Calculated properties

| crystal | system | method | remark | most stable charge state over the full Si bandgap [e] |
|---|---|---|---|---|
| H-treated OSi2≡Si dangling bond near the interface of the Hf0.5Zr0.5O2/SiO2 bilayer on Si(001) | 0.6 Å inside the Si from interface 1, where its top (001) surface meets SiO2 | r²SCAN | one site in one model; shallow levels aren't counted; a lower structure may be missing | 0.00 |
| P-for-Si substitution near the Si4O5N2/Si(001) interface | located in Si, interface 1 at a distance of 7.7 Å | r²SCAN | one site in one model; shallow levels aren't counted | 1 |
| a Si dangling bond (backed by three O) with Sb in place of the Si near the interface of nitrided SiO2 on Si(001) | 5.9 Å into the amorphous SiO2 from interface 1 | r²SCAN | one site in one model; shallow levels aren't counted | 0.00 |
| B_Si + H near the Si3N4/Si(001) interface | located in Si, interface 1 at a distance of 0.7 Å | HISS | one site in one model; shallow levels aren't counted; includes a wider rearrangement of the stack | 0.00 |